{"compound": "Si–O bond cleavage in Si(OH)2F-OSiH3 (a cluster model of SiO2) by aqueous F⁻ in the presence of NH4⁺", "system": "3 further explicit waters, etchant at 1 mol/L, its parts already together, associative path", "method": "ωB97M-V/SMD//B3LYP-D4", "remark": "this method missed its lab check; the change with temperature is unreliable", "overall free-energy barrier ΔG‡ (80 °C, largest climb from the reactants or any earlier minimum) [kJ mol⁻¹]": 74.5, "common logarithm of the transition-state theory (TST) rate per bond per second with 1 molar pre-associated etchant at 80 °C": 1.9}
{"compound": "alpha-alumina", "space_group": "R-3c", "system": "(O_{i} + O_{i}) complex, charge -2", "method": "r2SCAN", "remark": "such values missed their lab check, which had only other elements", "initial-state Al 2p BE shift vs. pristine bulk (one atom, 3.3 Å from defect center) [eV]": -0.47}
{"compound": "silicon (Si)", "space_group": "Fd-3m", "system": "in shear on (110) along [1-10], other stresses relaxed", "method": "r2SCAN", "lowest phonon frequency on a small supercell's q-grid at shear strain γ = 28% (zone-center acoustic modes omitted, negative for an unstable mode) [THz]": 3.51}
{"compound": "solid Al(C14H28NSi3)(Et)2 (C14H28NSi3 has SMILES C[Si](C)(C)[C-]([Si](C)(C)C)[Si](C)(C)c1ccccn1)", "system": "molecular crystal, space group P-1, 2 formula units per primitive cell", "method": "rev-vdW-DF2", "mean Al–N bond distance [Å]": 2.012, "mean Al–C bond distance [Å]": 2.022, "shortest intermolecular C···H distance [Å]": 2.69, "nearest H–H distance between neighbouring molecules [Å]": 2.19, "nearest C–C distance between neighbouring molecules [Å]": 3.60}
{"compound": "In3AlAs4", "space_group": "P-43m", "system": "W on In's site, an ordered alloy", "method": "DD-RSH-CAM", "highest stable defect charge state [e]": 1, "minimum stable charge q_min [e]": 0.00}
{"compound": "vacant O site in amorphous In–Ga–Zn oxide (In:Ga:Zn = 3:1:2)", "system": "168-atom sample no. 3", "method": "DD-PBE0 + transition-state theory with r2SCAN prefactors", "remark": "a learned potential made the glass; not checked against measurements; corrected for the glass's own relaxation", "effective activation energy of defect diffusion, charge state +2, 100 to 400 °C [eV]": 1.43, "log10 of the diffusion pre-exponential factor D0 in cm²/s, charge state +2, 100 to 400 °C": -1.2}
{"compound": "bare W(110) surface", "system": "reaction HfI4 → HfI3* + I* at a full inhibitor layer of bis(dimethylamino)dimethylsilane (bound by SiMe2(NMe2)2 → SiC4H12N* + C2H6N*; 1.3 per nm²), 1.48 nm² cell", "method": "rev-vdW-DF2//r2SCAN+rVV10", "remark": "not checked against measurements; the inhibitors move aside, over an unknown barrier; the top may be a constrained point on the way into the layer", "apparent activation energy relative to the separated reactants [eV]": 0.75, "inhibitor-induced shift in transition-state energy (inhibited minus uninhibited surface, each at its best site) [eV]": 5.46}
{"compound": "amorphous HfO2 between TiN(001) electrodes with 5.2 more O per nm²", "system": "interstitial F (2.3 Å into the electrode from the electrode's outer plane; nearest its centre are F at 0.0 Å, Ti at 2.2 Å and Ti at 2.2 Å) in a stack", "method": "PBEsol on r2SCAN geometries", "remark": "atoms' shifts narrowly missed their lab check; one small model of the interface; the stack has a lower, rebuilt form; includes a wider rearrangement of the stack; atoms move off their sites; a lower structure may be missing", "initial-state contribution to the defect-induced Ti 2p binding-energy shift of an atom 2.9 Å from the defect's center [eV]": -0.38, "change in N 1s binding energy on introducing the defect (initial-state model, 2-atom average for the lower-valued of 2 kinds of site 2.9 Å from the defect centre) [eV]": 0.00, "initial-state ΔBE(N 1s) due to the defect (avg. of 3 atoms, higher ΔBE of 2 site types 2.9 Å from defect center) [eV]": 0.05, "defect-induced N 1s core-level binding energy shift (initial-state approximation, mean of 2 atoms at 3.0 Å from the defect centre) [eV]": 0.02, "initial-state contribution to the defect-induced N 1s binding-energy shift of an atom 3.1 Å from the defect's center [eV]": -0.10}
{"compound": "Mo(110) with adsorbed MoHF4", "method": "optB88-vdW//rev-vdW-DF2", "remark": "the same calculation in rev-vdW-DF2 missed its lab check; some starts fell apart, so it may be short-lived", "formation energy referenced to solid Mo and gas-phase HF and H2 [eV]": -4.50}
{"compound": "am-InGaZnO4 with a surface OH concentration of 6.9 per nm²", "system": "N atom (bonded to 3 Si; accepting an H bond from O) of intact adsorbed trisilylamine, coverage 0.86 per nm²", "method": "HSE06 ΔSCF on r2SCAN+rVV10 geometries", "remark": "not checked against measurements; one small patch, and a learned potential made the glass; the surface is metastable, as it has a lower form; at best metastable, as a reacted form is lower", "ΔEB(N 1s) relative to N bound to 3 Si in SiH3(NSi2H6)(g) [eV]": -1.60}
{"compound": "β-silicon nitride", "system": "(V_{Si} + V_{N}) complex, on the N site with 3 Si neighbours at a mean 1.73 Å, net spin 1 μB at charge -2 and 0 μB at charge -3", "method": "DD-r2SCAN", "remark": "one charge is never the lowest (negative U); such values missed their lab check", "vertical emission energy for radiative capture of an electron by the defect in charge state -2 [eV]": 2.95, "vertical electron photoionization energy of the defect in charge state -3 [eV]": 4.78, "vertical emission energy for radiative capture of a hole by the defect in charge state -3 [eV]": 2.17, "vertical optical transition energy for hole ionization at q = -2 [eV]": 4.00}
{"compound": "aqueous cleavage of the Ge-H bond of GeH(GeH3)2-H (a cluster model of germanium) by OH⁻ with N(CH3)4⁺", "system": "3 further explicit waters, etchant at 1 mol/L, its parts already together, direct path with no adduct", "method": "r2SCAN-D4/SMD//B3LYP-D4", "remark": "this method missed its lab check; rough, as its top isn't a saddle; ωB97M-V's barriers for Ge and SiGe are far above those from measured etch rates", "overall free-energy barrier ΔG‡ (25 °C, largest climb from the reactants or any earlier minimum) [kJ mol⁻¹]": 116.7, "common logarithm of the transition-state theory (TST) rate per bond per second with 1 molar pre-associated etchant at 25 °C": -7.6}
{"compound": "Y-O hydrolysis step in acidic wet etching of Y2O3 (modeled by the YCl2(H2O)-OY(OH)2(H2O) cluster) with aqueous H3O⁺", "system": "3 further explicit waters, etchant at 1 mol/L, hydrolysis", "method": "B3LYP-D4/C-PCM", "remark": "this method missed its lab check; the metal has fewer neighbors than in many solids, so may react far more easily than its film; the metal may hold too few waters; ωB97M-V's barriers on metals are below measured ones; forms with a further bridge, which can be much lower, were left out", "Gibbs free energy increase at 25 °C between the two points that define the ωB97M-V barrier [kJ mol⁻¹]": 54.7}
{"compound": "an O vacancy holding two H in amorphous In-Ga-Zn oxide (In:Ga:Zn = 1:1:2)", "system": "mean over sites", "method": "r2SCAN + transition-state theory", "remark": "a learned potential made the glass; not checked against measurements; in r2SCAN it would probably ionise first at some sites", "log10 rate constant (s⁻¹) for the lowest-barrier formation of H2 from two metal-bound H, q = 0, T = 100 °C": -1.1, "log10 rate constant (s⁻¹) for the lowest-barrier formation of H2 from two metal-bound H, q = 0, T = 250 °C": 3.0, "log10 rate constant (s⁻¹) for the lowest-barrier formation of H2 from two metal-bound H, q = 0, T = 400 °C": 5.3}
{"compound": "free pair of neutral vanadium and manganese atoms", "system": "lowest electronic state found, relative to the separate atoms", "method": "scalar-relativistic MP2", "remark": "not checked against measurements", "interaction energy at a separation of 0.25 Å [eV]": 6561.4, "interaction energy at a separation of 0.3 Å [eV]": 4195.5, "interaction energy at a separation of 0.35 Å [eV]": 2812.6, "interaction energy at a separation of 0.4 Å [eV]": 1975.1, "interaction energy at a separation of 0.45 Å [eV]": 1440.7, "interaction energy at a separation of 0.5 Å [eV]": 1047.8}
{"compound": "Ru(acac)2(CO)2 adsorbed on Ru(0001) precovered with 15.7 Si per nm²", "system": "1.59 nm² cell, acac: acetylacetonate", "method": "RPBE//rev-vdW-DF2", "remark": "the same calculation in rev-vdW-DF2 missed its lab check on clean surfaces; the search may have missed a lower arrangement of the layer; it binds differently on the clean surface", "adsorption energy difference from the bare surface (positive if weaker) [eV]": 0.16}